α-V2Zn2O7 (+3% (001) biaxial strain) was studied in PBEsol, where its strain energy Es equals 7.238 meV/atom and its ⟨σ∥⟩ (tension positive) equals 2.960 GPa.
zinc-blende AlP (+2% uniaxial deformation along [110], cell otherwise fixed) was studied in PBEsol, where its strain energy Es equals 3.916 meV/atom and its uniaxial normal stress (compression negative) equals 3.015 GPa.
Within PET-OMAD-S+D3(BJ) (machine-learned potential), MgCs2C2O6 in R-3m, rhombohedral (remark: doubtful: it relaxed to a cell whose proportions differ from the given one's by over 8%) is found to have a lowest optical phonon frequency at Γ (imaginary shown as negative) of 67.72 cm⁻¹.
Within r2SCAN+rVV10, silver copper bismuth antimonide (Ag4Cu4Bi3Sb) in P-43m, cubic (remark: doubtful: it includes the strain energy of another functional's geometry) is found to have a heat of formation of 0.1 eV atom⁻¹.
Within r2SCAN, calcium zinc silicide (Ca2Zn3Si) in R-3m, rhombohedral is found to have a heat of formation of -0.3 eV atom⁻¹.
Sr5SSe4 in I4/mmm was studied in PBEsol (remark: doubtful), where its CBM effective mass equals 0.38 mₑ.
intermetallic Ti3Pt in Pm-3n, cubic (pressurized to 4.5 GPa) was studied in PBEsol+DMFT, where its highest long-lived on-site d-electron moment in the paramagnetic (PM) phase equals 0.185 μ_B, its maximum instantaneous local moment of a d shell equals 1.641 μ_B and its quasiparticle mass enhancement equals 1.200.
Within PBEsol, Al3As2Sb in P3m1, trigonal (pressurized to 2 GPa) (remark: without LO-TO splitting) is found to have a highest Γ-point phonon frequency of 385 cm⁻¹.
Cu2ZrSiGe in Cmcm, orthorhombic was studied in MACE-MPA-0 (machine-learned potential), where its incompressibility equals 139 GPa.
magnesium tin telluride (Mg3SnTe4) in R-3m, rhombohedral was studied in r2SCAN+rVV10 (remark: doubtful: the gap is so narrow that the bands may be crossed or inverted), where its calculated electronic band gap equals 0.1 eV.
Within HSE06, LaGaSe2 in Pmn21 is found to have a heat of formation of -1.5 eV atom⁻¹.
cubic NiP2 in Pa-3, cubic was studied in r2SCAN, where its heat of formation equals -0.4 eV atom⁻¹. Measurements on NiP2 (C2/c) find a formation enthalpy of -40 kcal/mol (298 K).
Within r2SCAN+D3(BJ), GaSeI in C2/m, monoclinic is found to have a V/N of 32 Å^3/atom.
Within PBEsol, barium strontium calcium oxide (BaSr3CaO5) in Cm, monoclinic is found to have a low-frequency dielectric constant of 29.
hafnium zirconium platinum nitride (HfZrPtN) in P-6m2, hexagonal was studied in LDA, where its calculated electronic band gap equals 0.0 eV.
hafnium tin sulfide (HfSn2S6) in P-31m, trigonal was studied in LDA (remark: doubtful: it includes the strain energy of another functional's geometry), where its heat of formation equals -0.8 eV atom⁻¹.